CaCdZn2O4 in Amm2 by HSE06 (remark: doubtful: it includes the strain energy of another functional's geometry) → energy of mixing from CdZnO2 and CaZnO2 in the Cmmm structure -3.234 meV/atom